First-principles data

## Y9Mg5Rh4 in P4/mmm
r2SCAN results
Y 4d projected DOS at the Fermi level (states/eV per Y atom): 0.77
Rh 4d projected DOS at the Fermi level (states/eV per Rh atom): 0.28

## TiV2Sn in Ama2
r2SCAN results
Ti 3d projected DOS at the Fermi level (states/eV per Ti atom): 1.08
V 3d projected DOS at the Fermi level (states/eV per V atom): 0.81
Sn 5s projected DOS at the Fermi level (states/eV per Sn atom): 0.012
Sn 5p projected DOS at the Fermi level (states/eV per Sn atom): 0.11

## Rb2Mg5Pb3 in I4/mmm
r2SCAN results
Pb 6s projected DOS at the Fermi level (states/eV per Pb atom): 0.014
Pb 6p projected DOS at the Fermi level (states/eV per Pb atom): 0.81

## La4Cd3In in R-3m
r2SCAN results
La 5d projected DOS at the Fermi level (states/eV per La atom): 1.18
La 4f projected DOS at the Fermi level (states/eV per La atom): 0.14
Cd 4d projected DOS at the Fermi level (states/eV per Cd atom): 0.012
In 5s projected DOS at the Fermi level (states/eV per In atom): 0.041
In 5p projected DOS at the Fermi level (states/eV per In atom): 0.78

## ordered Zr0.5Ti0.5B2 in Immm
r2SCAN results
Zr 4d projected DOS at the Fermi level (states/eV per Zr atom): 0.17
Ti 3d projected DOS at the Fermi level (states/eV per Ti atom): 0.33
B 2p projected DOS at the Fermi level (states/eV per B atom): 0.030

## CrMn2FeN in P4/mmm
r2SCAN results
Cr 3d projected DOS at the Fermi level (states/eV per Cr atom): 0.79
Mn 3d projected DOS at the Fermi level (states/eV per Mn atom): 0.43
Fe 3d projected DOS at the Fermi level (states/eV per Fe atom): 1.01
N 2p projected DOS at the Fermi level (states/eV per N atom): 0.13

## Ca2CoZnC in P4/mmm
r2SCAN results
Ca 3d projected DOS at the Fermi level (states/eV per Ca atom): 0.45
Co 3d projected DOS at the Fermi level (states/eV per Co atom): 0.55
Zn 3d projected DOS at the Fermi level (states/eV per Zn atom): 0.004
C 2p projected DOS at the Fermi level (states/eV per C atom): 0.16

## Rh2Ga2Ge in P-3m1
r2SCAN results
Rh 4d projected DOS at the Fermi level (states/eV per Rh atom): 0.56
Ga 4s projected DOS at the Fermi level (states/eV per Ga atom): 0.099
Ga 4p projected DOS at the Fermi level (states/eV per Ga atom): 0.22
Ge 4s projected DOS at the Fermi level (states/eV per Ge atom): 0.13
Ge 4p projected DOS at the Fermi level (states/eV per Ge atom): 0.25

## SrRhPdGe2 in I-4m2
r2SCAN results
Sr 4d projected DOS at the Fermi level (states/eV per Sr atom): 0.40
Rh 4d projected DOS at the Fermi level (states/eV per Rh atom): 0.93
Pd 4d projected DOS at the Fermi level (states/eV per Pd atom): 0.46
Ge 4s projected DOS at the Fermi level (states/eV per Ge atom): 0.037
Ge 4p projected DOS at the Fermi level (states/eV per Ge atom): 0.48

## CaPd2Ge2 in I4/mmm
r2SCAN results
Ca 3d projected DOS at the Fermi level (states/eV per Ca atom): 0.41
Pd 4d projected DOS at the Fermi level (states/eV per Pd atom): 0.36
Ge 4s projected DOS at the Fermi level (states/eV per Ge atom): 0.050
Ge 4p projected DOS at the Fermi level (states/eV per Ge atom): 0.52

## MnTi4S8 in C2/m
r2SCAN results
Mn 3d projected DOS at the Fermi level (states/eV per Mn atom): 0.16
Ti 3d projected DOS at the Fermi level (states/eV per Ti atom): 0.89
S 3p projected DOS at the Fermi level (states/eV per S atom): 0.074

## La6Sb2PTe3 in C2/m
r2SCAN+rVV10 results
La 5d projected DOS at the Fermi level (states/eV per La atom): 0.63
La 4f projected DOS at the Fermi level (states/eV per La atom): 0.093
Sb 5s projected DOS at the Fermi level (states/eV per Sb atom): 0.003
Sb 5p projected DOS at the Fermi level (states/eV per Sb atom): 0.075
P 3p projected DOS at the Fermi level (states/eV per P atom): 0.037
Te 5s projected DOS at the Fermi level (states/eV per Te atom): 0.002